First-principles data

Q: What does LAK ΔSCF on r2SCAN geometries give for a metal with a share of the trapped electrons at an O vacancy holding one H (charge -1; with two electrons trapped on metals) in amorphous phase of InGaZnO4 (3 K/ps quench) (remark: not checked against measurements; a learned potential made the glass; without the cell's charged background, about 0.2 eV higher per unit of positive charge; some sites may ionize in a larger cell; some sites include a lasting rearrangement of the glass; most sites are probably less stable than at charge +1)?
A: The In 3d XPS binding-energy shift from the element's average in the defect-free film (mean over 16 In-occupied sites) is -0.34 eV, the In 3d XPS binding-energy shift from the element's average in the defect-free film (lowest of 16 sites occupied by In) is -0.60 eV, the E_b(In 3d, highest of 16 In sites) − E_b(In 3d, defect-free film mean) is 0.02 eV, the site-averaged In 3d CLS in 3-fold oxygen coordination (4 sites, site BE minus mean In BE in the defect-free film) is -0.24 eV, the site-averaged In 3d CLS in 4-fold oxygen coordination (4 sites, site BE minus mean In BE in the defect-free film) is -0.43 eV and the site-averaged In 3d CLS in 5-fold oxygen coordination (4 sites, site BE minus mean In BE in the defect-free film) is -0.50 eV.